DFT results

LDA+U gives Mn2NiO8 in P-3, no. 147 (spins parallel) (remark: doubtful: the cell isn't fully relaxed) a maximum site-projected spin moment of 1.530 Bohr magnetons.
v2-sregTM gives Ir3CuAl6 in P3m1 a mean density of states in a window of roughly ±0.2 eV centred on EF of 0.402 states/eV per atom.